Task: estimate the PBEsol result for nickel (Ni) (No. 229).
Answer: a 2.755 angstrom, mass density 9.327 g cm⁻³, average distance from each atom to its closest neighbor 2.385 angstrom and mean nearest-neighbour (NN) distance of nickel for a coordination number of 8 2.385 angstrom
In the lab, Ni (bcc, Im-3m) shows a = 2.82 Å (film, for GaAs(001), epitaxial on GaAs(001), grown at 170 K). In the lab, Ni (α) shows a density of 8.9 g/cm³ (293 K).

Q: What does PBE give for a (100) slab of tungsten diarsenide (WAs2) (No. 12) (8.0 Å film)?
A: The surface formation energy is 1.14 J m⁻².

Q: What does LDA give for the (100) surface of CaN2 (I4/mmm) (3.5 Å film)?
A: The D(E) averaged from about 0.2 eV below to about 0.2 eV above EF is 0.496 states/eV per atom.

Task: estimate the LDA result for a neutral Sn monovacancy (VSn) (site 2 of 6) in ordered Sn0.6Ge0.4 (No. 8) (30-atom cell).
Answer: computed occupied-unoccupied gap 0.000 eV

Task: estimate the HSE06@PBE result for CuAu-ordered Al0.5Ga0.5N.
Answer: computed largest energy gap near the Fermi level 4.178 eV and computed occupied-unoccupied gap 4.178 eV

Task: estimate the HSE06 result for a sheet of SnSSe (C2/m) (2 layers).
Answer: EA 5.12 eV

Q: What does SevenNet-l3i5 (machine-learned potential) give for SnZrS4 (110) (No. 74) (7.6 Å film)?
A: The surface formation energy is 0.35 J m⁻².

Q: What does PBE+D3(BJ) give for Sn3HfSe8 (No. 10)?
A: The D(E) averaged from about 0.4 eV below to about 0.4 eV above EF is 0.153 states/eV per atom.

Task: estimate the PET-MAD-S 1.6 (machine-learned potential) result for BiRh2Zr2Sb (No. 160).
Answer: second-order elastic constant C44 54.00 GPa

Task: estimate the r2SCAN result for B20 chromium monosilicide (001) (4.5 Å film).
Answer: WF 4.64 eV
Experiment gives CrSi (P213) a work function of 3.47 eV (298 K).

Q: What does PBE give for ordered W0.5Mo0.5SeTe (No. 156)?
A: The computed largest energy gap near the Fermi level is 0.643 eV and the computed occupied-unoccupied gap is 0.643 eV.

Q: What does GFN1-xTB (tight binding) give for AlInGa2P3As (Pm)?
A: The G_VRH is 31.84 GPa, the Young's modulus (Voigt–Reuss–Hill average) is 82.73 GPa, the Poisson's ratio from the Hill-averaged bulk and shear moduli is 0.299, the estimated Vickers hardness (empirical correlation) is 4.808 GPa, the polycrystalline P-wave velocity is 5.238 km s⁻¹ and the polycrystalline transverse sound velocity is 2.805 km s⁻¹.

Q: What does PBEsol give for ordered In0.25Ga0.5Al0.25P (No. 6)?
A: The computed E_gap is 1.17 eV.

Q: What does HSEsol give for ordered HgS0.5Se0.5 (11-20) (No. 156) (4.3 Å film)?
A: The computed E_gap is 2.29 eV.

Q: What does HSE06@PBE give for a sheet of BiSbSeTe2 (R3m) (3 layers)?
A: The computed Eg^dir is 0.500 eV.

Q: What does PBEsol give for Sn2Ni3Sb2 (No. 12)?
A: The D(E) averaged from about 0.2 eV below to about 0.2 eV above EF is 0.433 states/eV per atom.

Task: estimate the optB88-vdW result for ordered SnS0.5Se0.5 (11-20) (No. 166) (6.2 Å film) (remark: doubtful: it includes the strain energy of another functional's geometry).
Answer: surface formation energy 0.63 J m⁻²

Task: estimate the PBEsol result for Al6YLa (11-20) (No. 187) (9.6 Å film).
Answer: WF 3.64 eV

Q: What does PBEsol+D3(BJ) give for a neutral Zn monovacancy (VZn) in ordered Mg0.5Zn0.5O (No. 31) (under +0.8% of biaxial strain in the (001) plane ({0001} on the underlying hexagonal axes), 32-atom cell, from the pure elements)?
A: The defect formation energy is 6.51 eV.

Task: estimate the HSE06@PBE result for AlGa2P2As (11-20) (No. 156) (5.9 Å film).
Answer: EA 4.73 eV

Task: estimate the LDA result for an O dopant on a N site (ON) (site 2 of 3) in TiZrHfN3 (No. 5) (1 in 15).
Answer: D(E) averaged from about 0.4 eV below to about 0.4 eV above EF 0.393 states/eV per atom

Q: What does LDA give for ZnHg2Te3 (010) (No. 44) (6.7 Å film)?
A: The IP is 5.11 eV.

Task: estimate the r2SCAN result for rock-salt carborundum (001) (No. 225) (16.2 Å film).
Answer: D(E) averaged from about 0.2 eV below to about 0.2 eV above EF 0.186 states/eV per atom

Task: estimate the CHGNet 0.3.0 (machine-learned potential) result for a (10-11) slab of cobalt monoaluminide (CoAl) (No. 166) (4.7 Å film).
Answer: surface formation energy 1.07 J m⁻²